1. clean TiO₂ anatase (101), ordered monolayer of the phosphonic acid C12H24F3O3P (R-PO(OH)2 → RPO3H* + H*, R = 12,12,12-trifluorododecyl, H* on a surface anion): rev-vdW-DF2 (remark: this kind of calculation missed its lab check; at one density or more, protons moved, so the layer isn't quite the equation's product) packing density with the lowest energy per molecule (out of 2.58, 3.45 and 3.88) 2.58 molecules/nm²
2. pristine Co(0001), ordered monolayer of the thiol C12H10S (R-SH → RS* + ½ H2, R = biphenyl-4-yl): BEEF-vdW on rev-vdW-DF2 geometries (remark: this kind of calculation missed its lab check) packing density with the lowest energy per molecule (out of 3.17, 3.81 and 4.76) 3.81 molecules/nm²
3. pristine Al(111), ordered monolayer of the carboxylic acid C12H22O2 (R-COOH → RCOO* + ½ H2, R = undec-10-enyl): r2SCAN+rVV10 on rev-vdW-DF2 geometries (remark: this kind of calculation missed its lab check) packing density with the lowest energy per molecule (out of 3.63, 4.15 and 4.84) 4.15 molecules/nm²
4. bare (110)-oriented RuO₂ surface, ordered monolayer of the amine C18H39N (R-NH2 → RNH2*, R = octadecyl): r2SCAN+rVV10 on rev-vdW-DF2 geometries (remark: this kind of calculation missed its lab check; r2SCAN+rVV10's magnetism here may be an artefact; at one density or more, without spin, though the layer may be magnetic) packing density with the lowest energy per molecule (out of 2.55, 3.4 and 5.1) 2.55 molecules/nm²
5. bare CoSi2(111), ending in a Si-Co-Si trilayer, ordered monolayer of the phosphonic acid C8H19O3P (R-PO(OH)2 → RPO3H* + ½ H2, R = octyl): optB88-vdW on rev-vdW-DF2 geometries (remark: this kind of calculation missed its lab check; at one density or more, a packing that reacted further is lower, so the layer may not last; at one density or more, a proton has passed between the heads, so the equation gives their average form; at one density or more, includes a rearrangement of the surface) packing density with the lowest energy per molecule (out of 3.28 and 4.1) 4.10 molecules/nm²
6. clean monoclinic ZrO₂(001), ordered monolayer of the amine C4H11N (R-NH2 → RNH2*, R = butyl): BEEF-vdW on rev-vdW-DF2 geometries (remark: this kind of calculation missed its lab check; at one density or more, includes a rearrangement of the surface) packing density with the lowest energy per molecule (out of 2.48 and 3.73) 2.48 molecules/nm²
7. bare Rh(111), ordered monolayer of C6H6O (R-OH → RO* + ½ H2, R = phenyl): rev-vdW-DF2 (remark: this kind of calculation missed its lab check; at one density or more, a ring has leant over, and binds through its carbons) packing density with the lowest energy per molecule (out of 3.22, 4.02 and 4.6) 4.02 molecules/nm²
8. bare tetragonal SrTiO3(001), SrO-ended, ordered monolayer of the alcohol C4H10O (R-OH → RO* + H*, R = butyl, H* on a surface anion): rev-vdW-DF2 (remark: this kind of calculation missed its lab check) packing density with the lowest energy per molecule (out of 3.3 and 4.95) 3.30 molecules/nm²